First-principles data

* a-InGaZnO4 at a low density of 5.24 g/cm³, O atom (bonded to 1 In, 1 Ga and 1 Zn at 1.82 to 2.12 Å), defect-free, melt-quenched sample 1: r2SCAN (remark: such values missed their lab check; a learned potential made the glass) ¹⁷O quadrupole coupling constant (C_Q) 5.92 MHz, asymmetry ηQ of the quadrupole coupling tensor 0.57
* In-Ga-Zn oxide (amorphous, 4:2:3 metal atomic ratio), O atom (bonded to 1 In, 1 Ga and 1 Zn at 1.84 to 2.10 Å), defect-free, melt-quenched sample 1: LAK on r2SCAN geometries (remark: such values missed their lab check; a learned potential made the glass) ¹⁷O quadrupole coupling constant (C_Q) 5.20 MHz
* amorphous In-Zn mixed oxide with a molar In-to-Zn ratio of 1:3, O atom (bonded to 3 In and 1 Zn; to 3 In and 2 Zn without the defect; 2.98 Å from the defect) at interstitial H (charge -1; as H on metal; nearest metals Zn at 1.7 Å, Zn at 1.7 Å, Zn at 2.9 Å, In at 2.9 Å and Zn at 3.1 Å): HSE06 on r2SCAN geometries (remark: such values missed their lab check; a learned potential made the glass; usually not the lowest form at this charge) ¹⁷O quadrupole coupling constant (C_Q) 1.58 MHz
* In-Ga-Zn oxide (amorphous, 5:1:6 metal atomic ratio), O atom (bonded to 2 In and 2 Zn; 3.16 Å from the defect) at an O vacancy (charge 0; the missing O was bonded to 3 In and 1 Zn; nearest metals In at 1.5 Å, Zn at 1.8 Å, In at 2.3 Å, In at 2.9 Å and Zn at 3.3 Å): r2SCAN (remark: such values missed their lab check; a learned potential made the glass) ¹⁷O quadrupole coupling constant (C_Q) -2.81 MHz, asymmetry ηQ of the quadrupole coupling tensor 0.36
* In-Ga-Zn oxide (amorphous, 2:1:1 metal atomic ratio), O atom (bonded to 1 In and 2 Ga; 3.26 Å from the defect) at interstitial H (charge -1; as H on metal; nearest metals Ga at 1.6 Å, In at 2.1 Å, Ga at 2.9 Å, Ga at 3.3 Å and Ga at 3.7 Å): LAK on r2SCAN geometries (remark: such values missed their lab check; a learned potential made the glass; usually not the lowest form at this charge; includes a lasting rearrangement of the glass) ¹⁷O quadrupole coupling constant (C_Q) 4.36 MHz
* In-Ga-Zn oxide (amorphous, 2:1:3 metal atomic ratio), O atom (bonded to 2 In and 1 Zn; 3.30 Å from the defect) at interstitial H (charge +1; as a hydroxyl; nearest metals In at 2.3 Å, Zn at 2.5 Å, In at 2.6 Å, Zn at 3.0 Å and In at 3.1 Å): r2SCAN (remark: such values missed their lab check; a learned potential made the glass) ¹⁷O quadrupole coupling constant (C_Q) 3.66 MHz, asymmetry ηQ of the quadrupole coupling tensor 0.71
* amorphous In-Ga mixed oxide with a molar In-to-Ga ratio of 1:2, O atom (bonded to 2 In and 2 Ga at 1.86 to 2.20 Å), defect-free, melt-quenched sample 1: r2SCAN with semicore states (remark: such values missed their lab check; a learned potential made the glass) ¹⁷O quadrupole coupling constant (C_Q) -2.69 MHz
* In-Ga-Zn oxide (amorphous, 3:1:2 metal atomic ratio), O atom (bonded to 2 In and 2 Zn; to 2 In and 1 Zn without the defect; 3.58 Å from the defect) at interstitial H (charge -1; as a hydroxyl; nearest metals In at 2.4 Å, In at 2.5 Å, Ga at 2.6 Å, Zn at 2.7 Å and Zn at 2.8 Å): HSE06 on r2SCAN geometries (remark: such values missed their lab check; a learned potential made the glass; metals trap two of the electrons, and in HSE06 such forms are almost never as stable as charge +1; the sign means little, as η is near 1) ¹⁷O quadrupole coupling constant (C_Q) 3.85 MHz